[AM05] AuAl in R-3m, No. 166: mean atomic volume = 16.4 Å^3/atom
[HSE06@PBE] NaNbO3 in R3c, -0.75% uniaxial strain along [0001]: theoretical bandgap = 4.68 eV [expt.: unstrained NaNbO3 (perovskite, Pbcm): band gap = 3.3 eV]
[LDA] ordered WSi1.5Ge0.5 in Amm2, No. 38: theoretical bandgap = 0.00 eV
[MEAM (force field)] Co2Cu in P-3m1, No. 164, (0001)-plane biaxial strain: +2%: energy difference ΔE with respect to the unstrained lattice = 8.384 meV atom⁻¹, half-trace of the in-plane stress tensor (compression negative) = 5.621 GPa
[EAM (force field)] Fe7Co4Ni3 in P4mm, No. 99 (remark: without LO-TO splitting): highest-frequency Γ mode without LO–TO splitting = 284 cm⁻¹
[PBE+D3(BJ)] NbW3Se4Te4 in Pm, +3% shear strain between [010] and [100] (remark: doubtful): DOS within ~0.4 eV of EF = 0.316 states/eV per atom
[rev-vdW-DF2] HfPdSe4 in P2/m, No. 10: density = 7.329 g/cm3, average nearest-neighbor distance = 2.588 angstrom, length of lattice vector a = 5.886 angstrom, length of lattice vector b = 3.753 angstrom, lattice parameter c = 6.165 angstrom, lattice angle β of the conventional cell = 91.68 degrees
[GGA-PBE] FeSe, free-standing 2D crystal, both in-plane lattice constants changed by -1.6% (remark: doubtful; without LO-TO splitting): highest-frequency Γ mode without LO–TO splitting = 338 cm⁻¹
[LDA] monoclinic Ga2S3 in Cc, No. 9 (remark: doubtful: it includes the strain energy of another functional's geometry): formation energy from the elements = -0.75 eV atom⁻¹ [expt.: formation enthalpy = -1.065 eV/atom (298 K)]
[GGA-PBE] Nb3Ru2CoGe3 in Ima2, No. 46: max. atomic spin moment ms = 0.690 μ_B
[r²SCAN] face-centered cubic Pd: DOS within ~0.2 eV of EF = 2.054 states/eV per atom, mean Fermi speed = 2.901 10⁵ m/s, Voigt–Reuss–Hill shear modulus = 42.53 GPa, E_Hill = 118.5 GPa, elastic stiffness c11 = 215.2 GPa, elastic stiffness c12 = 169.9 GPa [expt.: shear modulus = 43 GPa (polycrystal, coarse-grained, fully dense), Young's modulus = 113 GPa (fcc), C11 = 224.5 GPa (single crystal), C12 = 176.04 GPa (fcc, single crystal, 300 K, adiabatic)]
[GFN1-xTB (tight binding)] B2NAs in P-6m2, No. 187 (remark: doubtful: it relaxed to a cell whose proportions differ from the given one's by over 8%): mean atomic volume = 12.3 Å^3/atom